Task: estimate the r2SCAN+rVV10 result for GeP2 (Pbam, no. 55).
Answer: electron band mass 0.33 mₑ

Q: What does r2SCAN meta-GGA give for Sc3Rh (Pnma)?
A: The electronic DOS at the Fermi energy is 0.81 per eV per atom.

Q: What does r2SCAN+U shifted to the HSE06 gap give for ZnVF5 (C2/c, no. 15)?
A: The direct absorption edge (α = 1 μm⁻¹) is 5.47 eV, the calculated absorption onset relative to the band gap is 1.72 eV, the direct absorption edge (α = 10 μm⁻¹) is 6.38 eV, the linear absorption coefficient (direct transitions, 589 nm) is 0.00 per μm and the ideal solar cell efficiency for a 0.5 μm thick absorber with direct absorption only is 0.1 %.

Task: estimate the r2SCAN meta-GGA result for schaurteite (Ca3Ge(SO4)2(OH)6·3H2O).
Answer: magnitude of e²qQ/h at the Ge site 1.39 MHz, highest nuclear quadrupole resonance frequency of germanium 0.231 MHz, main component Vzz of the EFG tensor at S 0.083 ×10²¹ V/m², ηQ(S) 0.00, magnitude of e²qQ/h at the S site 0.138 MHz and highest nuclear quadrupole resonance frequency of sulfur 0.069 MHz